[PBEsol] Cs2CdSnCl6 in Fm-3m: elastic stiffness c44 = 8.38 GPa, Voigt-Reuss-Hill Poisson ratio ν_VRH = 0.324, longitudinal wave velocity of the polycrystalline aggregate = 3.518 km s⁻¹, S-wave velocity of the polycrystalline material = 1.794 km s⁻¹, elastic-constant Debye temperature T_D = 190.9 K
[LDA] AgGa3As2Se2 in P-4m2: elastic stiffness c44 = 33.37 GPa, Voigt-Reuss-Hill Poisson ratio ν_VRH = 0.325, longitudinal wave velocity of the polycrystalline aggregate = 4.398 km s⁻¹, S-wave velocity of the polycrystalline material = 2.238 km s⁻¹, elastic-constant Debye temperature T_D = 262.4 K
[PBEsol] NbPtCuAl in F-43m: elastic stiffness c44 = 73.36 GPa, Voigt-Reuss-Hill Poisson ratio ν_VRH = 0.418
[PET-OMAD-S (machine-learned potential)] TiPdPt in P63/mmc: elastic stiffness c44 = 39.49 GPa, Voigt-Reuss-Hill Poisson ratio ν_VRH = 0.363, longitudinal wave velocity of the polycrystalline aggregate = 4.690 km s⁻¹, S-wave velocity of the polycrystalline material = 2.173 km s⁻¹, elastic-constant Debye temperature T_D = 295.2 K
[GFN1-xTB (tight binding)] In4GaAlN6 in P3m1: elastic stiffness c44 = 26.28 GPa, Voigt-Reuss-Hill Poisson ratio ν_VRH = 0.327, Vickers hardness predicted by an empirical model = 4.862 GPa, longitudinal wave velocity of the polycrystalline aggregate = 4.711 km s⁻¹, S-wave velocity of the polycrystalline material = 2.387 km s⁻¹, elastic-constant Debye temperature T_D = 318.3 K
[PBEsol] Nb2SbAu9 in P-3m1: elastic stiffness c44 = 8.13 GPa, Voigt-Reuss-Hill Poisson ratio ν_VRH = 0.475, longitudinal wave velocity of the polycrystalline aggregate = 3.221 km s⁻¹, S-wave velocity of the polycrystalline material = 0.700 km s⁻¹, elastic-constant Debye temperature T_D = 91.05 K
[HISS] MnSi2 in P6422 (remark: doubtful): elastic stiffness c44 = 78.45 GPa, Voigt-Reuss-Hill Poisson ratio ν_VRH = 0.132, longitudinal wave velocity of the polycrystalline aggregate = 6.201 km s⁻¹, S-wave velocity of the polycrystalline material = 4.037 km s⁻¹, elastic-constant Debye temperature T_D = 553.6 K
[SevenNet-0 (machine-learned potential)] CsZnBiBr6 in P312: elastic stiffness c44 = 4.43 GPa, Voigt-Reuss-Hill Poisson ratio ν_VRH = 0.334, longitudinal wave velocity of the polycrystalline aggregate = 2.128 km s⁻¹, S-wave velocity of the polycrystalline material = 1.063 km s⁻¹, elastic-constant Debye temperature T_D = 102.9 K
[PET-OMat-S (machine-learned potential)] RuNi2Ag in R-3m: elastic stiffness c44 = 57.47 GPa, Voigt-Reuss-Hill Poisson ratio ν_VRH = 0.312, longitudinal wave velocity of the polycrystalline aggregate = 5.182 km s⁻¹, S-wave velocity of the polycrystalline material = 2.710 km s⁻¹, elastic-constant Debye temperature T_D = 381.0 K
[MACE-MPA-0 (machine-learned potential)] Mn5Ni in P-62m: elastic stiffness c44 = 44.03 GPa, Voigt-Reuss-Hill Poisson ratio ν_VRH = 0.278, longitudinal wave velocity of the polycrystalline aggregate = 5.095 km s⁻¹, S-wave velocity of the polycrystalline material = 2.825 km s⁻¹, elastic-constant Debye temperature T_D = 419.8 K
[MACE-MPA-0 (machine-learned potential)] Co3InAl2 in P4/mmm: elastic stiffness c44 = 109.5 GPa, Voigt-Reuss-Hill Poisson ratio ν_VRH = 0.273, longitudinal wave velocity of the polycrystalline aggregate = 6.035 km s⁻¹, S-wave velocity of the polycrystalline material = 3.372 km s⁻¹, elastic-constant Debye temperature T_D = 477.8 K
[PET-OMAD-S (machine-learned potential)] WPt3 in P4/mmm: elastic stiffness c44 = 99.48 GPa, Voigt-Reuss-Hill Poisson ratio ν_VRH = 0.340, longitudinal wave velocity of the polycrystalline aggregate = 4.397 km s⁻¹, S-wave velocity of the polycrystalline material = 2.166 km s⁻¹, elastic-constant Debye temperature T_D = 293.0 K
[MACE-MPA-0 (machine-learned potential)] Ti2V3Cu in R-3m: elastic stiffness c44 = 59.17 GPa, Voigt-Reuss-Hill Poisson ratio ν_VRH = 0.336, longitudinal wave velocity of the polycrystalline aggregate = 5.702 km s⁻¹, S-wave velocity of the polycrystalline material = 2.835 km s⁻¹, elastic-constant Debye temperature T_D = 388.0 K
[PET-MAD-S 1.6 (machine-learned potential)] In4BAs4Sb in R3m: elastic stiffness c44 = 25.01 GPa, Voigt-Reuss-Hill Poisson ratio ν_VRH = 0.290, Vickers hardness predicted by an empirical model = 4.345 GPa, longitudinal wave velocity of the polycrystalline aggregate = 4.161 km s⁻¹, S-wave velocity of the polycrystalline material = 2.264 km s⁻¹, elastic-constant Debye temperature T_D = 252.6 K
[SevenNet-l3i5 (machine-learned potential)] Mg2Pd in I4/mcm: elastic stiffness c44 = 11.82 GPa, Voigt-Reuss-Hill Poisson ratio ν_VRH = 0.395, longitudinal wave velocity of the polycrystalline aggregate = 4.158 km s⁻¹, S-wave velocity of the polycrystalline material = 1.732 km s⁻¹, elastic-constant Debye temperature T_D = 217.9 K
[MACE-MPA-0 (machine-learned potential)] In2Au2Ag in P-3m1: elastic stiffness c44 = 14.04 GPa, Voigt-Reuss-Hill Poisson ratio ν_VRH = 0.408, longitudinal wave velocity of the polycrystalline aggregate = 2.705 km s⁻¹, S-wave velocity of the polycrystalline material = 1.067 km s⁻¹, elastic-constant Debye temperature T_D = 128.3 K
[PBEsol] Mg2HgZn3O6 in P3m1: elastic stiffness c44 = 26.23 GPa, Voigt-Reuss-Hill Poisson ratio ν_VRH = 0.376, longitudinal wave velocity of the polycrystalline aggregate = 5.329 km s⁻¹, S-wave velocity of the polycrystalline material = 2.373 km s⁻¹, elastic-constant Debye temperature T_D = 343.0 K
[PET-OMat-S (machine-learned potential)] Hf3Pt2Au in P4/mmm: elastic stiffness c44 = 35.61 GPa, Voigt-Reuss-Hill Poisson ratio ν_VRH = 0.422, longitudinal wave velocity of the polycrystalline aggregate = 3.481 km s⁻¹, S-wave velocity of the polycrystalline material = 1.277 km s⁻¹, elastic-constant Debye temperature T_D = 162.4 K
[PET-MAD-S 1.6 (machine-learned potential)] CuSnPTe in R3m: elastic stiffness c44 = 18.94 GPa, Voigt-Reuss-Hill Poisson ratio ν_VRH = 0.334, longitudinal wave velocity of the polycrystalline aggregate = 4.008 km s⁻¹, S-wave velocity of the polycrystalline material = 2.001 km s⁻¹, elastic-constant Debye temperature T_D = 226.2 K
[PET-MAD-S 1.6 (machine-learned potential)] CdY2Ag in P4/mmm: elastic stiffness c44 = 36.97 GPa, Voigt-Reuss-Hill Poisson ratio ν_VRH = 0.301, longitudinal wave velocity of the polycrystalline aggregate = 3.933 km s⁻¹, S-wave velocity of the polycrystalline material = 2.100 km s⁻¹, elastic-constant Debye temperature T_D = 239.0 K
[SevenNet-l3i5 (machine-learned potential)] MgTaAu2 in P4/mmm: elastic stiffness c44 = 26.85 GPa, Voigt-Reuss-Hill Poisson ratio ν_VRH = 0.455, longitudinal wave velocity of the polycrystalline aggregate = 3.427 km s⁻¹, S-wave velocity of the polycrystalline material = 0.983 km s⁻¹, elastic-constant Debye temperature T_D = 127.8 K
[MACE-MPA-0 (machine-learned potential)] Nb3Mo3IrAl in R3: elastic stiffness c44 = 95.96 GPa, Voigt-Reuss-Hill Poisson ratio ν_VRH = 0.323, longitudinal wave velocity of the polycrystalline aggregate = 5.324 km s⁻¹, S-wave velocity of the polycrystalline material = 2.724 km s⁻¹, elastic-constant Debye temperature T_D = 357.8 K
[PET-MAD-S 1.6 (machine-learned potential)] Y4AsS3 in I4/mmm: elastic stiffness c44 = 23.71 GPa, Voigt-Reuss-Hill Poisson ratio ν_VRH = 0.288, longitudinal wave velocity of the polycrystalline aggregate = 5.401 km s⁻¹, S-wave velocity of the polycrystalline material = 2.944 km s⁻¹, elastic-constant Debye temperature T_D = 348.9 K
[SevenNet-0 (machine-learned potential)] SrAg2O2 in P-3m1: elastic stiffness c44 = 26.67 GPa, Voigt-Reuss-Hill Poisson ratio ν_VRH = 0.361, longitudinal wave velocity of the polycrystalline aggregate = 4.287 km s⁻¹, S-wave velocity of the polycrystalline material = 1.999 km s⁻¹, elastic-constant Debye temperature T_D = 260.9 K
[PBEsol] CsNbS2 in P-6m2: elastic stiffness c44 = 40.65 GPa, Voigt-Reuss-Hill Poisson ratio ν_VRH = 0.240, longitudinal wave velocity of the polycrystalline aggregate = 4.998 km s⁻¹, S-wave velocity of the polycrystalline material = 2.922 km s⁻¹, elastic-constant Debye temperature T_D = 346.4 K
[MACE-MPA-0 (machine-learned potential)] BaCaZn2Ge2 in P-3m1: elastic stiffness c44 = 31.19 GPa, Voigt-Reuss-Hill Poisson ratio ν_VRH = 0.260, longitudinal wave velocity of the polycrystalline aggregate = 3.697 km s⁻¹, S-wave velocity of the polycrystalline material = 2.107 km s⁻¹, elastic-constant Debye temperature T_D = 239.8 K
[SevenNet-0 (machine-learned potential)] Ag2ZnPbTe4 in I-4: elastic stiffness c44 = 8.59 GPa, Voigt-Reuss-Hill Poisson ratio ν_VRH = 0.429, longitudinal wave velocity of the polycrystalline aggregate = 2.615 km s⁻¹, S-wave velocity of the polycrystalline material = 0.921 km s⁻¹, elastic-constant Debye temperature T_D = 95.51 K
[PET-MAD-S 1.6+D3(BJ) (machine-learned potential)] RbMg4Sb3 in R-3m: elastic stiffness c44 = 21.06 GPa, Voigt-Reuss-Hill Poisson ratio ν_VRH = 0.230, longitudinal wave velocity of the polycrystalline aggregate = 3.900 km s⁻¹, S-wave velocity of the polycrystalline material = 2.310 km s⁻¹, elastic-constant Debye temperature T_D = 243.7 K
[MACE-MPA-0 (machine-learned potential)] Zr6C2O in P-31m: elastic stiffness c44 = 51.74 GPa, Voigt-Reuss-Hill Poisson ratio ν_VRH = 0.291, longitudinal wave velocity of the polycrystalline aggregate = 5.901 km s⁻¹, S-wave velocity of the polycrystalline material = 3.206 km s⁻¹, elastic-constant Debye temperature T_D = 415.8 K
[Stillinger-Weber (force field)] Cd3ZnSTe3 in R3m: elastic stiffness c44 = 20.59 GPa, Voigt-Reuss-Hill Poisson ratio ν_VRH = 0.296, longitudinal wave velocity of the polycrystalline aggregate = 3.751 km s⁻¹, S-wave velocity of the polycrystalline material = 2.019 km s⁻¹, elastic-constant Debye temperature T_D = 215.7 K
[PET-OMAD-S (machine-learned potential)] GaAl2BN4 in I-42m: elastic stiffness c44 = 201.3 GPa, Voigt-Reuss-Hill Poisson ratio ν_VRH = 0.228, Vickers hardness predicted by an empirical model = 22.23 GPa, longitudinal wave velocity of the polycrystalline aggregate = 9.944 km s⁻¹, S-wave velocity of the polycrystalline material = 5.906 km s⁻¹, elastic-constant Debye temperature T_D = 923.6 K
[PBEsol] Hg4Mg3Se2Te5 in R3m: elastic stiffness c44 = 11.33 GPa, Voigt-Reuss-Hill Poisson ratio ν_VRH = 0.358, longitudinal wave velocity of the polycrystalline aggregate = 3.076 km s⁻¹, S-wave velocity of the polycrystalline material = 1.447 km s⁻¹, elastic-constant Debye temperature T_D = 152.6 K